Task: estimate the r²SCAN with HSE06 band edges result for indium-site nickel (Ni_{In}) in silver bismuth indium sulfide AgBi₂InS₅ (No. 36).
Answer: unpaired-spin count for q = +1 0.00, unpaired-spin count for q = 0 1, unpaired-spin count for q = -1 2, unpaired-spin count for q = -2 1 and unpaired-spin count for q = -3 0.00